Calculated properties

crystal & symmetry & system & method & result \\
\hline
Hf$_{2}$Zr$_{3}$O$_{10}$ & R$\bar{3}$m, no. 166 & uniaxial strain ε = -3% along [0001] & PBE & hole mass (harmonic mean over directions) 0.719 m_e; energy relative to the unstrained cell 5.909 meV/atom; uniaxial stress, positive in tension -5.587 GPa \\
KMgBi & P4/nmm, no. 129 & applied [100]–[001] shear of +1.5% & PET-OMAD-S (machine-learned potential) & lowest optical phonon at the zone centre (negative if imaginary) 51.40 cm⁻¹ \\